Computed values

r2SCAN run on Ba4Mn2ScSbO10F (No. 109) finished: bulk modulus B = 124 GPa
r2SCAN run on CaV2S3 (No. 167) finished: elastic shear modulus = 52 GPa, Young's modulus E = 127 GPa
r2SCAN run on PtAu2ZrO5 (Pnma) finished: magnetic moment per atom = 0.00 μB/atom
r2SCAN+U run on Li2FeF4 (No. 65) finished: bulk modulus B = 85 GPa
PBEsol run on Nb2Fe (No. 47) finished: calculated density = 8.85 g/cm3, E_hull (compound itself excluded from the hull) = 91 meV/atom, total DOS at the Fermi energy = 0.89 per eV per atom
r2SCAN run on VCu2Zn (No. 44) finished: computed energy gap = 0.00 eV
r2SCAN+U run on Ti7V17O56 (No. 2) finished: calculated density = 2.81 g/cm3, E_hull (compound itself excluded from the hull) = 1 meV/atom
HSE06 run on TlMg2OsO6 (No. 5) finished: E_hull (compound itself excluded from the hull) = 23 meV/atom
r2SCAN run on Fe6SiP2 (No. 174) finished: calculated density = 7.01 g/cm3, E_hull (compound itself excluded from the hull) = 44 meV/atom, E_coh = 4.64 eV per atom, total DOS at the Fermi energy = 0.59 per eV per atom
r2SCAN run on AlSi4C4N (P3m1) finished: formation energy = -0.54 eV per atom
r2SCAN+U run on FeO (No. 15) finished: stabilization energy of the best altermagnetic state over the best non-altermagnetic state = -18.6 meV per magnetic atom
r2SCAN run on ReSi18N30H11 (No. 1) finished: elastic shear modulus = 83 GPa